compound & symmetry & system & method & remark & result \\
\hline
AgCl surface with (100) orientation & - & reaction Ag* + Cl* → Ag vacancy + AgCl(g) at a top Ag atom (originally bonded to 4 Cl), surface area of 1.81 nm² per cell & HSE06-D3(BJ)//r2SCAN+rVV10 & not checked against measurements; the whole slab distorted, so it may not be the real surface & desorption energy of the etch product 2.92 eV \\
low-density amorphous InGaZnO$_4$ (4.75 g/cm³) & - & O atom (bonded to 3 Ga and 1 Zn; 2.71 Å from the defect) at an O vacancy (charge +2; the missing O was bonded to 1 In, 1 Ga and 1 Zn; nearest metals Zn at 2.0 Å, In at 2.3 Å, Ga at 2.9 Å, Zn at 3.2 Å and Ga at 3.3 Å) & r²SCAN & such values missed their lab check; a learned potential made the glass & quadrupole coupling C_Q of ¹⁷O 1.86 MHz; field-gradient asymmetry η 0.41 \\
CHCHCHCHCH on Si-terminated CoSi$_2$(111) & - & - & RPBE//rev-vdW-DF2 & the same calculation in rev-vdW-DF2 missed its lab check & formation energy (against CH4(g) and H2(g)) 6.99 eV \\
clean W(110) & - & C atom (in C2H5Al; bonded to 2 H, C and Al) of reacted AlEt3 (split into C2H5Al (on W) and 2 × C2H5 (on W)), areal coverage of 0.88 per square nanometer & r2SCAN+rVV10 & other products may be lower & bond length C-H 1.10 Å; bond length C-C 1.53 Å; bond length C-Al 1.98 Å; height above the adsorbate-free surface's top heavy atom 4.0 Å \\
m-HfO$_2$ & - & boron replacing hafnium, total magnetization (μB): 1 for q = 0, 0 for q = -1 & DD-r2SCAN & it has rearranged away from the named sites; such values missed their lab check & effective phonon energy (charge 0, along the 0/-1 configuration coordinate) 29 meV; relaxation energy (charge -1, from the geometry of charge 0) 1.52 eV; Huang Rhys factor (charge -1, from the geometry of charge 0) 41; effective phonon energy (charge -1, along the 0/-1 configuration coordinate) 33 meV; emission width at 0 K (electron capture at charge 0) 0.60 eV \\
β-Ga$_2$O$_3$ & - & sodium replacing gallium, lowest-energy structure taken separately for each charge & DD-r2SCAN & not checked against measurements & transition level above valence band (-1/-2) 2.22 eV; pressure coefficient of the transition level's height above the valence band (-1/-2) -1 meV/GPa; pressure coefficient of the transition level's depth below the conduction band (-1/-2) 45 meV/GPa \\
splitting of chemisorbed AlH$_3$F into adsorbed AlH$_3$ and a fluorine adatom on Al-terminated Al$_3$Ta(110) & - & - & harmonic transition-state theory on rev-vdW-DF2 & this method missed its lab check on barriers; only an estimate, as no saddle converged & log10 of the forward rate constant in s⁻¹ (200 °C) 10.7; log10 of the forward rate constant in s⁻¹ (300 °C) 11.2; log10 of the forward rate constant in s⁻¹ (400 °C) 11.5; log10 of the backward rate constant in s⁻¹ (300 °C, per site at unit coverages) 11.1 \\
the reaction Co(Me-amd)2* → Co(CH3NC(CH3)NCH2)(Me-amd)* + H* on Co/Si-terminated CoSi(100) & - & Me-amd: N,N'-dimethylacetamidinate & harmonic transition-state theory on RPBE//rev-vdW-DF2 & the barrier may be too low, as DFT didn't follow the whole path & log10 of the forward rate constant in s⁻¹ (200 °C) 3.0; log10 of the forward rate constant in s⁻¹ (300 °C) 4.7; log10 of the forward rate constant in s⁻¹ (400 °C) 5.9; log10 of the backward rate constant in s⁻¹ (300 °C, per site at unit coverages) 8.8; log10 of the reaction probability per collision from the gas (300 °C) 0.0 \\
dissociative electron capture by gaseous CF$_3$CH$_2$I to form atomic fluorine and CH$_2$ICF$_2$⁻ (a loose cluster of fragments) & - & parent molecule: 1,1,1-trifluoro-2-iodoethane & r2SCAN-D4//ωB97X-D3(BJ) & not checked against measurements & thermochemical threshold energy at 0 K 1.72 eV \\
polar Pca2₁ phase of ZrO$_2$ with 12.5 cat.% Tm and compensating vacancies on 3.12% of O sites & - & mechanically free, single Zr$_{28}$Tm$_4$O$_{62}$ SQS, monodomain, long axis as 1, polarization as 3, sign of P taken from the fluorite reference & r²SCAN & not checked against measurements; the polar phase is strongly distorted & elastic constant C11 331 GPa; elastic constant C22 382 GPa; elastic constant C33 378 GPa; elastic constant C23 130 GPa; elastic constant C13 102 GPa; elastic constant C12 129 GPa \\
gaseous RhF3⁺ & - & doublet, cation of: rhodium trifluoride & r2SCAN-D4//ωB97X-D3(BJ) & a ground state's spin is unsure & electronic energy of the quartet relative to the doublet -0.16 eV \\
amorphous In-Ga-Zn oxide (In:Ga:Zn = 2:3:1) & - & O atom (neighbours Ga at 1.84 Å (which has 3 O), Ga at 1.89 Å (4 O), Ga at 2.04 Å (6 O); 2.95 Å from the defect) at an O vacancy holding one H (charge +1; as H on metal; the missing O was bonded to 1 In and 2 Ga; nearest metals Ga at 1.7 Å, In at 2.0 Å, Ga at 2.8 Å, Ga at 2.9 Å and Ga at 3.3 Å) & LAK on r2SCAN geometries & such values missed their lab check; a learned potential made the glass & quadrupole coupling C_Q of ¹⁷O 5.09 MHz; field-gradient asymmetry η 0.29 \\
Ru & P6$_3$/mmc & substitutional Mg solute on the Ru site at a coherent (10-12) twin boundary & r²SCAN & - & Bader charge of Mg (on the tighter site in the fault plane) 1.58 e; distance from Mg to its nearest atom (on the tighter site in the fault plane) 2.564 Å; Bader charge of Mg (far from the fault) 1.60 e; distance from Mg to its nearest atom (far from the fault) 2.687 Å; relaxation volume (far from the fault) 2.3 Å³ \\
decomposition step of surface-bound cyclic CCCH$_2$CH$_2$CCHCH$_2$CH$_2$ to cyclic CCCH$_2$CH$_2$CHCCH$_2$CH plus adsorbed H on Ir(211) & - & - & harmonic transition-state theory on optB88-vdW//rev-vdW-DF2 & the same calculation in rev-vdW-DF2 missed its lab check on barriers & log10 of the forward rate constant in s⁻¹ (200 °C) 5.4; log10 of the forward rate constant in s⁻¹ (300 °C) 6.8; log10 of the forward rate constant in s⁻¹ (400 °C) 7.7; log10 of the backward rate constant in s⁻¹ (300 °C, per site at unit coverages) 4.0 \\
alpha-Al$_2$O$_3$ & - & barium replacing aluminum & r2SCAN with HSE06 band edges + a polaron self-interaction correction & such peaks were too low in GaN; this method missed its lab check on levels & emission peak if radiative (electron capture at charge 0) 4.34 eV \\
pristine NiAl(110) & - & Cl atom (in Cl3MoO; bonded to Mo, and to Al of the surface; Cl-Mo 2.42 Å, Cl-surface Al 2.39 Å; one of 2 alike) of reacted MoOCl4 (split into Cl3MoO (on Al and Ni) and Cl (on Al and Ni)), areal coverage of 1.08 per square nanometer & RPBE ΔSCF on r2SCAN+rVV10 geometries & not checked against measurements; other products may be lower & core-level Cl 2p3/2 binding-energy shift (relative to Cl bonded to Mo in gaseous MoOCl4, after adding the adsorbate-free surface's work function) -2.11 eV \\